DFT (r2SCAN) run on magnesium cobalt rhodium carbide MgCoRh2C in P4/mmm, tetragonal finished: maximum ρλ over the transport axes = 30.2 ×10⁻¹⁶ Ω m²
DFT (r2SCAN) run on Mg14InSn intermetallic in P4/mmm, tetragonal finished: maximum ρλ over the transport axes = 11.7 ×10⁻¹⁶ Ω m²
DFT (r2SCAN) run on MnPt8Cu2 in C2/m finished: maximum ρλ over the transport axes = 23.5 ×10⁻¹⁶ Ω m²
DFT (r2SCAN) run on Zr2Cu3Zn intermetallic in P6_3/mmc, hexagonal finished: maximum ρλ over the transport axes = 13.3 ×10⁻¹⁶ Ω m², spin polarisation of the current = -16 %